Relaxed structures from a DFT study of Al on Si's site next to vanadium (V, which isn't a vacancy) on Si's site in SiC (P63mc)

They can include metastable forms and reference structures, such as a clean host or a free molecule. Learned potentials proposed many of the starting structures, and made any amorphous part.

A periodic cell (AlC200Si198V, charge -2, net moment 2 μB), relaxed in HSE06:
400
Lattice="15.3638 0 0 -7.6819 13.3055 0 0 0 20.1123" pbc="T T T"
Si 3.072 0.001 0.001
Si 6.145 0.001 0.001
Si 9.219 0.001 0.001
Si -1.537 2.66 0.023
Si 1.539 2.662 0
Si 4.609 2.662 0.001
Si 7.682 2.662 0.001
Si 10.752 2.662 0
Si 0.003 5.323 -0.001
Si 3.073 5.322 0.001
Si 6.145 5.322 0.001
Si 9.218 5.322 0.001
Si 12.288 5.323 -0.001
Si -1.537 7.981 0.003
Si 1.538 7.982 0
Si 4.609 7.982 0.001
Si 7.681 7.982 0.001
Si 10.753 7.982 0
Si -3.074 10.644 0.001
Si 0 10.644 0.001
Si 3.074 10.642 -0.001
Si 6.145 10.643 0.001
Si 9.217 10.642 -0.001
Si 4.61 13.301 0
Si 7.681 13.301 0
C 3.074 0 1.882
C 6.145 0 1.884
C 9.216 0 1.882
C -1.537 2.66 1.913
C 1.545 2.664 1.872
C 4.611 2.662 1.883
C 7.679 2.662 1.883
C 10.745 2.664 1.872
C 0.008 5.327 1.871
C 3.074 5.322 1.884
C 6.145 5.322 1.884
C 9.217 5.322 1.884
C 12.282 5.327 1.871
C -1.537 7.982 1.885
C 1.538 7.983 1.882
C 4.609 7.982 1.884
C 7.681 7.982 1.884
C 10.753 7.983 1.882
C -3.073 10.643 1.884
C 0 10.643 1.884
C 3.072 10.638 1.878
C 6.145 10.641 1.882
C 9.219 10.638 1.878
C 4.607 13.293 1.87
C 7.684 13.293 1.87
Si 0.023 1.757 2.526
Si 3.073 1.776 2.52
Si 6.145 1.775 2.517
Si 9.217 1.776 2.52
Si 12.267 1.757 2.526
Si 1.533 4.432 2.516
Si 4.609 4.435 2.516
Si 7.682 4.435 2.516
Si 10.757 4.432 2.516
Si -1.537 4.461 2.522
Si -3.076 7.095 2.519
Si 0.003 7.095 2.519
Si 3.073 7.095 2.516
Si 6.145 7.096 2.516
Si 9.218 7.095 2.516
Si -4.611 9.755 2.515
Si -1.537 9.756 2.516
Si 1.538 9.755 2.515
Si 4.609 9.757 2.516
Si 7.681 9.757 2.516
Si -6.144 12.412 2.515
Si -3.074 12.419 2.516
Si 0.001 12.419 2.516
Si 3.071 12.412 2.515
Si 6.145 12.42 2.519
C 0.133 1.691 4.357
C 12.158 1.691 4.357
C 3.103 1.775 4.407
C 6.145 1.774 4.406
C 9.188 1.775 4.407
C 1.537 4.435 4.405
C 4.611 4.436 4.407
C 7.679 4.436 4.407
C 10.753 4.435 4.405
C -1.537 4.592 4.353
C -3.089 7.122 4.406
C 0.016 7.122 4.406
C 3.075 7.097 4.407
C 6.145 7.096 4.406
C 9.216 7.097 4.407
C -4.607 9.754 4.403
C -1.537 9.759 4.405
C 1.534 9.754 4.403
C 4.608 9.754 4.406
C 7.682 9.754 4.406
C -6.121 12.385 4.391
C -3.068 12.416 4.404
C -0.005 12.416 4.404
C 3.048 12.385 4.391
C 6.145 12.415 4.403
Si 6.145 -0.001 5.027
Si 1.546 2.646 5.025
Si 10.745 2.646 5.025
V -1.537 2.669 4.979
Si 4.616 2.66 5.03
Si 7.674 2.66 5.03
Si -3.07 5.341 5.026
Si -0.003 5.341 5.026
Si 3.068 5.319 5.028
Si 6.145 5.323 5.028
Si 9.222 5.319 5.028
Si -4.613 7.99 5.029
Si -1.537 7.984 5.025
Si 1.54 7.99 5.029
Si 4.609 7.984 5.029
Si 7.681 7.984 5.029
Si -6.139 10.637 5.029
Si -3.073 10.644 5.025
Si 0 10.644 5.025
Si 3.066 10.637 5.029
Si 6.145 10.651 5.029
Si -7.653 13.289 5.029
Si -4.608 13.302 5.025
Si 1.535 13.302 5.025
Si 4.579 13.289 5.029
C 3.089 0.001 6.913
C 6.145 0.001 6.914
C 9.201 0.001 6.913
C 1.539 2.663 6.917
C 4.613 2.664 6.917
C 7.678 2.664 6.917
C 10.751 2.663 6.917
C -3.087 5.345 6.917
C 0.013 5.345 6.917
C 3.075 5.324 6.916
C 6.145 5.323 6.915
C 9.216 5.324 6.916
C -1.537 7.987 6.913
C 1.54 7.986 6.917
C 4.61 7.982 6.915
C 7.681 7.982 6.915
C 10.751 7.986 6.917
C -3.072 10.644 6.913
C -0.002 10.644 6.913
C 3.065 10.627 6.915
C 6.145 10.644 6.915
C 9.226 10.627 6.915
C -7.607 13.259 6.883
C 4.533 13.259 6.883
C -1.537 2.758 6.978
Si 1.531 0.877 7.529
Si 4.611 0.887 7.539
Si 7.68 0.887 7.539
Si 10.76 0.877 7.529
Al 13.827 0.895 7.538
Si 3.066 3.544 7.54
Si 6.145 3.549 7.543
Si 9.225 3.544 7.54
Si -0.016 3.558 7.541
Si 12.306 3.558 7.541
Si -1.537 6.207 7.537
Si 1.536 6.214 7.542
Si 4.608 6.209 7.541
Si 7.683 6.209 7.541
Si 10.755 6.214 7.542
Si -3.074 8.87 7.539
Si 0 8.87 7.539
Si 3.071 8.869 7.542
Si 6.145 8.877 7.54
Si 9.22 8.869 7.542
Si -4.611 11.533 7.537
Si -1.537 11.532 7.538
Si 1.538 11.533 7.537
Si 4.597 11.542 7.531
Si 7.693 11.542 7.531
C 1.536 0.887 9.435
C 4.61 0.888 9.435
C 7.681 0.888 9.435
C 10.755 0.887 9.435
C 3.076 3.55 9.437
C 6.145 3.55 9.437
C 9.215 3.55 9.437
C -1.537 6.21 9.437
C 1.539 6.214 9.438
C 4.61 6.21 9.436
C 7.681 6.211 9.436
C 10.752 6.214 9.438
C -3.073 8.871 9.435
C 0 8.871 9.435
C 3.073 8.871 9.437
C 6.145 8.871 9.435
C 9.218 8.871 9.437
C -4.609 11.532 9.434
C -1.537 11.532 9.434
C 1.536 11.532 9.434
C 4.607 11.532 9.435
C 7.684 11.532 9.435
C 13.827 0.882 9.531
C 0.011 3.558 9.451
C 12.28 3.558 9.451
Si 13.827 2.653 10.049
Si 6.145 10.652 10.047
Si 3.066 0.003 10.05
Si 6.145 0.002 10.052
Si 9.225 0.003 10.05
Si 12.303 0.008 10.062
Si 15.351 0.008 10.062
Si 1.533 2.661 10.052
Si 4.608 2.662 10.052
Si 7.683 2.662 10.052
Si 10.758 2.661 10.051
Si 0.002 5.32 10.056
Si 3.072 5.322 10.053
Si 6.145 5.323 10.053
Si 9.219 5.322 10.053
Si 12.289 5.32 10.056
Si -4.611 7.984 10.054
Si -1.537 7.981 10.052
Si 1.538 7.984 10.054
Si 4.61 7.986 10.052
Si 7.681 7.986 10.052
Si -3.075 10.646 10.051
Si 0.001 10.646 10.051
Si 3.077 10.649 10.051
Si 9.214 10.649 10.051
C 3.074 0 11.943
C 6.145 0 11.942
C 9.216 0 11.943
C 1.538 2.66 11.946
C 4.609 2.661 11.943
C 7.682 2.661 11.943
C 10.753 2.66 11.946
C -3.073 5.328 11.948
C 0 5.328 11.948
C 3.073 5.323 11.943
C 6.145 5.323 11.942
C 9.218 5.323 11.943
C -4.609 7.985 11.943
C -1.537 7.985 11.943
C 1.536 7.985 11.943
C 4.609 7.984 11.942
C 7.682 7.984 11.942
C -6.144 10.645 11.943
C -3.073 10.645 11.941
C -0.001 10.645 11.941
C 3.071 10.645 11.943
C 6.145 10.646 11.941
C -1.537 2.673 11.954
C -7.672 13.301 11.959
C 4.599 13.301 11.959
Si -0.003 1.775 12.569
Si 3.071 1.774 12.569
Si 6.145 1.774 12.568
Si 9.22 1.774 12.569
Si 12.294 1.775 12.569
Si -1.537 4.437 12.574
Si 1.534 4.434 12.568
Si 4.608 4.435 12.568
Si 7.682 4.435 12.568
Si 10.756 4.434 12.568
Si -3.073 7.097 12.57
Si 0 7.097 12.57
Si 3.072 7.097 12.568
Si 6.145 7.098 12.568
Si 9.218 7.097 12.568
Si -4.61 9.759 12.568
Si -1.537 9.758 12.568
Si 1.537 9.759 12.568
Si 4.609 9.761 12.567
Si 7.681 9.761 12.567
Si -6.144 12.419 12.575
Si -3.073 12.42 12.568
Si 0 12.42 12.568
Si 3.071 12.419 12.575
Si 6.145 12.423 12.57
C 0 1.775 14.466
C 3.073 1.774 14.464
C 6.145 1.774 14.462
C 9.217 1.774 14.464
C 12.29 1.775 14.466
C -1.537 4.439 14.468
C 1.536 4.436 14.463
C 4.609 4.435 14.461
C 7.681 4.435 14.461
C 10.754 4.436 14.463
C -3.073 7.098 14.464
C 0 7.098 14.464
C 3.072 7.097 14.461
C 6.145 7.097 14.461
C 9.218 7.097 14.461
C -4.608 9.758 14.462
C -1.537 9.758 14.462
C 1.535 9.758 14.462
C 4.608 9.758 14.461
C 7.682 9.758 14.461
C -6.142 12.417 14.468
C -3.072 12.419 14.462
C -0.001 12.419 14.462
C 3.069 12.417 14.468
C 6.145 12.418 14.466
Si 0 0.001 15.083
Si 3.074 0 15.085
Si 6.145 0 15.082
Si 9.217 0 15.085
Si 12.291 0.001 15.083
Si -1.537 2.662 15.084
Si 1.535 2.661 15.084
Si 4.609 2.661 15.082
Si 7.682 2.661 15.082
Si 10.755 2.661 15.084
Si -3.073 5.323 15.085
Si 0 5.323 15.085
Si 3.072 5.322 15.081
Si 6.145 5.322 15.082
Si 9.219 5.322 15.081
Si -4.609 7.984 15.082
Si -1.537 7.984 15.084
Si 1.536 7.984 15.082
Si 4.609 7.984 15.081
Si 7.682 7.984 15.081
Si -6.145 10.645 15.083
Si -3.073 10.645 15.083
Si 0 10.645 15.083
Si 3.072 10.645 15.083
Si 6.145 10.645 15.082
C 0 0 16.97
C 3.074 0 16.97
C 6.145 0 16.969
C 9.217 0 16.97
C 12.291 0 16.97
C -1.537 2.661 16.97
C 1.536 2.662 16.97
C 4.61 2.661 16.968
C 7.681 2.661 16.968
C 10.754 2.662 16.97
C -3.074 5.322 16.971
C 0.001 5.322 16.971
C 3.074 5.323 16.966
C 6.145 5.322 16.968
C 9.217 5.323 16.966
C -4.61 7.984 16.968
C -1.537 7.984 16.969
C 1.536 7.984 16.968
C 4.609 7.983 16.967
C 7.681 7.983 16.967
C -6.145 10.643 16.969
C -3.073 10.644 16.969
C 0 10.644 16.969
C 3.072 10.643 16.969
C 6.145 10.643 16.967
Si 1.536 0.887 17.6
Si 4.609 0.887 17.599
Si 7.682 0.887 17.599
Si 10.755 0.887 17.6
Si 13.827 0.889 17.602
Si -0.002 3.547 17.603
Si 3.073 3.549 17.597
Si 6.145 3.548 17.598
Si 9.218 3.549 17.597
Si 12.292 3.547 17.603
Si -1.537 6.209 17.6
Si 1.537 6.209 17.597
Si 4.609 6.209 17.598
Si 7.682 6.209 17.598
Si 10.753 6.209 17.597
Si -3.073 8.87 17.599
Si 0 8.87 17.599
Si 3.073 8.87 17.598
Si 6.145 8.87 17.598
Si 9.218 8.87 17.598
Si -4.61 11.531 17.599
Si -1.537 11.532 17.599
Si 1.536 11.531 17.599
Si 4.609 11.53 17.597
Si 7.681 11.53 17.597
C 1.537 0.886 19.487
C 4.61 0.887 19.489
C 7.681 0.887 19.489
C 10.754 0.886 19.487
C 13.827 0.888 19.491
C -0.001 3.547 19.492
C 3.075 3.549 19.485
C 6.145 3.549 19.488
C 9.215 3.549 19.485
C 12.292 3.547 19.492
C -1.537 6.209 19.488
C 1.539 6.21 19.484
C 4.61 6.209 19.488
C 7.681 6.209 19.488
C 10.751 6.21 19.484
C -3.073 8.87 19.489
C 0 8.87 19.489
C 3.073 8.868 19.486
C 6.145 8.868 19.488
C 9.217 8.868 19.486
C -4.609 11.531 19.489
C -1.537 11.531 19.49
C 1.536 11.531 19.489
C 4.609 11.527 19.484
C 7.681 11.527 19.484

A periodic cell (AlC200Si198V), relaxed in DD-r2SCAN (15.1% exact exchange):
400
Lattice="15.3472 0 0 -7.6736 13.291 0 0 0 20.0951" pbc="T T T"
Si 9.207 0 -0.002
Si 3.07 5.318 -0.001
Si 6.139 5.317 -0.001
Si 9.207 5.318 -0.001
Si -4.605 7.976 -0.002
Si 4.604 7.975 -0.001
Si 7.673 7.975 -0.001
Si -6.138 10.633 -0.002
Si 6.139 10.632 -0.001
C 6.139 0.001 1.882
C 9.209 0.001 1.883
C -1.533 2.66 1.891
C 1.539 2.66 1.882
C 4.607 2.66 1.879
C 7.674 2.66 1.882
C 10.741 2.661 1.882
C -3.072 5.319 1.883
C 0.003 5.32 1.882
C 3.07 5.317 1.883
C 6.139 5.318 1.883
C 9.208 5.318 1.884
C -4.605 7.976 1.883
C -1.536 7.977 1.88
C 1.537 7.977 1.879
C 4.605 7.975 1.883
C 7.673 7.975 1.884
C -6.139 10.633 1.883
C -3.07 10.633 1.882
C 0 10.634 1.882
C 3.07 10.634 1.882
C 6.139 10.633 1.884
C -7.673 13.289 1.883
C -4.603 13.29 1.88
C 4.605 13.289 1.882
Si 0.012 1.768 2.495
Si 3.078 1.77 2.507
Si 6.14 1.773 2.51
Si 9.205 1.772 2.511
Si 12.27 1.768 2.493
Si -1.533 4.444 2.495
Si 1.538 4.433 2.516
Si 4.605 4.431 2.513
Si 7.672 4.431 2.512
Si 10.74 4.433 2.512
Si -3.07 7.094 2.512
Si 0.002 7.098 2.507
Si 3.07 7.09 2.513
Si 6.138 7.089 2.513
Si 9.208 7.09 2.513
Si -4.604 9.748 2.512
Si -1.535 9.749 2.511
Si 1.535 9.748 2.51
Si 4.604 9.746 2.512
Si 7.674 9.746 2.513
Si -6.135 12.403 2.512
Si -3.068 12.405 2.511
Si -0.001 12.405 2.511
Si 3.067 12.403 2.511
Si 6.139 12.402 2.512
C 0.048 1.744 4.392
C 12.23 1.745 4.387
C 3.086 1.766 4.386
C 6.142 1.771 4.399
C 9.201 1.772 4.401
C 1.538 4.433 4.403
C 4.606 4.431 4.402
C 7.672 4.431 4.403
C 10.738 4.433 4.403
C -1.535 4.487 4.392
C -3.072 7.097 4.402
C 0.003 7.107 4.386
C 3.07 7.091 4.402
C 6.138 7.089 4.403
C 9.207 7.09 4.403
C -4.603 9.748 4.402
C 4.603 9.746 4.403
C 7.674 9.746 4.403
C -1.535 9.751 4.399
C 1.534 9.751 4.399
C -6.134 12.399 4.402
C -3.067 12.404 4.399
C 0 12.406 4.4
C 3.065 12.4 4.401
C 6.139 12.4 4.403
Si 6.139 0 5.023
V -1.532 2.661 4.988
Si 1.576 2.664 5.044
Si 4.611 2.658 5.026
Si 7.668 2.66 5.026
Si 10.717 2.668 5.036
Si 3.073 5.319 5.029
Si 6.137 5.317 5.026
Si 9.2 5.321 5.027
Si 12.257 5.334 5.038
Si 0.024 5.35 5.044
Si -4.608 7.979 5.027
Si -1.533 7.982 5.026
Si 1.538 7.982 5.026
Si 4.603 7.974 5.026
Si 7.672 7.974 5.026
Si -6.138 10.628 5.027
Si -3.068 10.634 5.025
Si -0.001 10.634 5.023
Si 3.068 10.628 5.026
Si 6.138 10.625 5.027
Si -4.597 13.29 5.026
Si 1.531 13.29 5.025
Si 4.599 13.265 5.036
Si 7.678 13.265 5.038
C 13.718 2.604 6.847
C 6.141 -0.001 6.906
C 9.206 -0.001 6.907
C 1.611 2.614 6.881
C 4.621 2.658 6.908
C 7.672 2.659 6.909
C 10.72 2.659 6.911
C -3.073 5.323 6.911
C 3.068 5.316 6.909
C 6.138 5.317 6.909
C 9.205 5.318 6.91
C -0.001 5.405 6.881
C -4.607 7.977 6.909
C -1.544 7.991 6.907
C 1.543 7.99 6.908
C 4.604 7.975 6.909
C 7.673 7.975 6.909
C -6.139 10.63 6.909
C -3.07 10.633 6.907
C -0.001 10.636 6.906
C 3.068 10.632 6.909
C 6.138 10.63 6.91
C -7.67 13.285 6.911
C -4.595 13.276 6.907
C 4.592 13.272 6.911
Si 1.553 0.89 7.531
Si 4.606 0.886 7.535
Si 7.671 0.886 7.537
Si 10.736 0.883 7.539
Si 13.803 0.858 7.528
Si 3.075 3.533 7.532
Si 6.14 3.544 7.538
Si 9.195 3.547 7.542
Al 0.022 3.558 7.529
Si 12.248 3.551 7.528
Si -1.523 6.217 7.531
Si 1.527 6.214 7.532
Si 4.6 6.201 7.538
Si 7.67 6.204 7.539
Si 10.739 6.208 7.542
Si -3.071 8.866 7.537
Si 0 8.864 7.535
Si 3.07 8.863 7.538
Si 6.138 8.858 7.539
Si 9.206 8.86 7.539
Si -4.601 11.516 7.537
Si -1.535 11.519 7.536
Si 1.533 11.518 7.537
Si 4.599 11.507 7.542
Si 7.675 11.514 7.542
C 1.536 0.886 9.425
C 4.604 0.886 9.426
C 7.672 0.886 9.427
C 10.741 0.886 9.426
C 13.81 0.887 9.419
C 3.067 3.542 9.427
C 6.138 3.545 9.428
C 9.205 3.545 9.429
C 12.277 3.542 9.419
C -1.535 6.205 9.425
C 1.531 6.203 9.427
C 4.603 6.202 9.427
C 7.672 6.203 9.428
C 10.741 6.203 9.428
C -3.071 8.862 9.427
C -0.001 8.862 9.426
C 3.068 8.861 9.428
C 6.138 8.86 9.428
C 9.207 8.861 9.428
C -4.605 11.518 9.427
C -1.535 11.519 9.426
C 1.534 11.519 9.427
C 4.603 11.517 9.429
C 7.673 11.517 9.428
C -0.008 3.541 9.501
Si 0.002 0.003 10.042
Si 3.067 0.002 10.047
Si 6.137 0 10.047
Si 9.206 -0.001 10.048
Si 12.277 0 10.046
Si 4.599 2.659 10.047
Si 7.67 2.659 10.049
Si 10.742 2.658 10.046
Si -3.066 5.318 10.042
Si 3.064 5.314 10.044
Si 6.136 5.316 10.048
Si 9.206 5.318 10.049
Si -4.604 7.976 10.049
Si -1.535 7.973 10.047
Si 1.532 7.971 10.047
Si 4.602 7.973 10.048
Si 7.672 7.975 10.049
Si -6.139 10.633 10.049
Si -3.07 10.633 10.048
Si -0.001 10.632 10.047
Si 3.067 10.631 10.049
Si 6.138 10.632 10.05
Si -1.527 2.664 10.054
Si 1.522 2.663 10.053
Si -0.003 5.305 10.053
C -0.002 0.001 11.929
C 3.069 0 11.932
C 6.138 0 11.932
C 9.207 0 11.932
C 12.276 0 11.931
C 1.54 2.654 11.943
C 4.604 2.658 11.933
C 7.672 2.658 11.933
C 10.741 2.658 11.931
C 13.802 2.653 11.942
C -3.07 5.315 11.929
C -0.002 5.324 11.943
C 3.068 5.316 11.931
C 6.137 5.317 11.932
C 9.207 5.317 11.933
C -4.605 7.975 11.933
C -1.535 7.976 11.932
C 1.533 7.976 11.933
C 4.603 7.975 11.933
C 7.673 7.975 11.933
C -6.14 10.633 11.933
C -3.07 10.633 11.932
C -0.001 10.633 11.932
C 3.068 10.633 11.933
C 6.138 10.633 11.933
Si -0.001 1.774 12.56
Si 3.069 1.772 12.564
Si 6.137 1.772 12.56
Si 9.207 1.773 12.559
Si 12.275 1.771 12.564
Si -1.534 4.429 12.56
Si 1.532 4.43 12.561
Si 4.601 4.43 12.559
Si 7.672 4.431 12.56
Si 10.743 4.43 12.558
Si -3.069 7.088 12.558
Si -0.001 7.089 12.564
Si 3.067 7.087 12.559
Si 6.137 7.088 12.56
Si 9.208 7.089 12.56
Si -4.605 9.747 12.56
Si -1.536 9.747 12.559
Si 1.533 9.746 12.56
Si 4.603 9.746 12.56
Si 7.673 9.747 12.56
Si -6.14 12.407 12.558
Si -3.071 12.405 12.559
Si -0.001 12.405 12.559
Si 3.069 12.405 12.559
Si 6.138 12.406 12.558
C -3.07 7.089 14.45
C -6.14 12.406 14.45
C -0.001 1.772 14.453
C 3.071 1.771 14.454
C 6.138 1.772 14.451
C 9.207 1.772 14.45
C 12.274 1.771 14.455
C -1.536 4.43 14.453
C 1.534 4.431 14.453
C 4.603 4.43 14.451
C 7.673 4.431 14.45
C 10.742 4.43 14.45
C -0.001 7.091 14.454
C 3.068 7.089 14.451
C 6.138 7.089 14.45
C 9.208 7.089 14.45
C -4.605 9.747 14.45
C -1.535 9.747 14.45
C 1.534 9.747 14.451
C 4.603 9.747 14.451
C 7.673 9.747 14.45
C -3.07 12.405 14.45
C -0.001 12.405 14.45
C 3.069 12.405 14.45
C 6.138 12.406 14.45
Si -0.001 0.001 15.07
Si 3.069 0 15.071
Si 6.138 0 15.07
Si 9.208 0 15.07
Si 12.277 0 15.071
Si -1.536 2.658 15.07
Si 1.535 2.658 15.07
Si 4.604 2.658 15.071
Si 7.673 2.658 15.07
Si 10.742 2.658 15.071
Si -3.07 5.316 15.07
Si -0.001 5.317 15.07
Si 3.068 5.317 15.07
Si 6.138 5.317 15.07
Si 9.208 5.317 15.07
Si -4.605 7.975 15.07
Si -1.535 7.975 15.071
Si 1.534 7.975 15.071
Si 4.603 7.975 15.07
Si 7.673 7.975 15.07
Si -6.14 10.634 15.07
Si -3.07 10.633 15.07
Si -0.001 10.633 15.07
Si 3.069 10.633 15.07
Si 6.138 10.633 15.07
C 0 0 16.956
C 3.069 0 16.956
C 6.139 0 16.955
C 9.208 0.001 16.955
C 12.277 0 16.956
C -1.535 2.659 16.957
C 1.534 2.659 16.956
C 4.604 2.659 16.956
C 7.673 2.659 16.955
C 10.742 2.659 16.956
C -3.07 5.317 16.956
C 0 5.317 16.956
C 3.069 5.317 16.956
C 6.139 5.317 16.955
C 9.208 5.317 16.955
C -4.605 7.975 16.955
C -1.536 7.976 16.956
C 1.535 7.976 16.956
C 4.604 7.975 16.955
C 7.673 7.975 16.955
C -6.139 10.633 16.955
C -3.07 10.633 16.955
C 0 10.634 16.955
C 3.069 10.634 16.955
C 6.139 10.633 16.955
Si 1.535 0.886 17.582
Si 4.604 0.887 17.582
Si 7.673 0.887 17.582
Si 10.742 0.886 17.582
Si 13.812 0.886 17.582
Si 0 3.545 17.581
Si 3.07 3.545 17.582
Si 6.139 3.545 17.582
Si 9.207 3.545 17.582
Si 12.277 3.545 17.582
Si -1.535 6.203 17.582
Si 1.535 6.203 17.582
Si 4.604 6.203 17.583
Si 7.673 6.203 17.582
Si 10.742 6.203 17.582
Si -3.07 8.861 17.582
Si 0 8.861 17.582
Si 3.07 8.861 17.582
Si 6.138 8.861 17.582
Si 9.208 8.861 17.582
Si -4.605 11.519 17.582
Si -1.535 11.519 17.582
Si 1.534 11.519 17.582
Si 4.604 11.519 17.582
Si 7.673 11.519 17.582
C 1.535 0.886 19.473
C 4.604 0.887 19.473
C 7.674 0.887 19.473
C 10.743 0.887 19.474
C 13.813 0.887 19.475
C 0.001 3.545 19.474
C 3.07 3.545 19.473
C 6.14 3.546 19.472
C 9.208 3.546 19.473
C 12.278 3.545 19.475
C -1.535 6.203 19.473
C 1.536 6.204 19.473
C 4.604 6.203 19.474
C 7.673 6.203 19.473
C 10.742 6.204 19.474
C -3.071 8.862 19.472
C 0 8.862 19.473
C 3.07 8.862 19.472
C 6.139 8.861 19.473
C 9.208 8.861 19.473
C -4.605 11.519 19.472
C -1.535 11.519 19.473
C 1.535 11.52 19.473
C 4.604 11.519 19.473
C 7.673 11.519 19.474
Si 0.001 -0.001 20.091
Si 3.07 -0.001 20.092
Si 6.139 0 20.093
Si 12.277 -0.001 20.09
Si -1.534 2.66 20.088
Si 1.537 2.659 20.091
Si 4.606 2.659 20.092
Si 7.673 2.659 20.093
Si 10.741 2.659 20.09
Si -3.07 5.319 20.091
Si 0.001 5.319 20.091
Si -1.536 7.977 20.092
Si 1.536 7.977 20.092
Si -3.07 10.633 20.093
Si 0 10.634 20.093
Si 3.069 10.633 20.093
